Task: estimate the vdW-DF-C09 result for ReMoTaSe6 [Cm, #8] (remark: doubtful: it includes the strain energy of another functional's geometry).
Answer: ΔEf -0.6 eV atom⁻¹

Task: estimate the GGA-PBEsol result for AlRuCo [P3m1, #156].
Answer: transverse elastic wave velocity in the polycrystal 3.537 km s⁻¹ and elastic Debye temperature θD 500.0 K

Q: What does SevenNet-0 (machine-learned potential) give for Sr2B2SiO7 [P-42_1m, #113]?
A: The volume per atom is 11 Å³/atom.

Q: What does evGW0@r2SCAN give for CTe2 [P42/mnm]?
A: The calculated smallest direct gap is 2.515 eV.

Task: estimate the RPA@r2SCAN result for AlAg2BO4 [I-4, #82].
Answer: ΔEf -1.9 eV atom⁻¹

Task: estimate the SOGGA result for La2Pd3Au4 [Fmmm] (-1% biaxial strain in the (100) plane).
Answer: calculated band gap Eg 0.0 eV

Task: estimate the SevenNet-l3i5 (machine-learned potential) result for Cd5BeSe6 [P3m1, #156] (remark: without LO-TO splitting).
Answer: highest Γ-point phonon frequency 494 cm⁻¹

Task: estimate the GGA-PBEsol result for Ag6Au2In [Immm] (remark: without LO-TO splitting).
Answer: highest Γ-point phonon frequency 152 cm⁻¹

Task: estimate the PBEsol+DMFT result for InCo7 [Fm-3m, #225] (P = 5 GPa).
Answer: largest long-lived d-shell local moment in the paramagnetic state 0.751 Bohr magnetons, largest instantaneous d-shell moment m_inst 1.645 Bohr magnetons and quasiparticle mass enhancement 2.145

Task: estimate the LDA result for Al2Ga6Se5S3 [P3m1, #156].
Answer: volume per atom 23 Å³/atom

Q: What does TASK give for Xe [Fm-3m] (at 2 GPa)?
A: The average electron effective mass is 0.49 mₑ.

Task: estimate the SevenNet-0 (machine-learned potential) result for Ga2In3P3Sb2 [Imm2, #44].
Answer: volume per atom 28 Å³/atom

Q: What does PET-OMat-S+D3(BJ) (machine-learned potential) give for MgSc2Se4 (magnesium scandium selenide) [I-4, #82]?
A: The ΔEf is -1.3 eV atom⁻¹.

Q: What does r²SCAN give for Ir2Ni [Cmcm]?
A: The volume per atom is 13 Å³/atom.

Q: What does LAK give for Ir3ZrY2 [P4/mmm, #123] (ε_biax = +2% in the (001) plane, all other strains zero) (remark: doubtful)?
A: The DOS near EF (about ±0.2 eV) is 0.525 states/eV per atom.

Q: What does MS0 give for CuPd2Zr [I4/mmm, #139]?
A: The ΔEf is -0.7 eV atom⁻¹.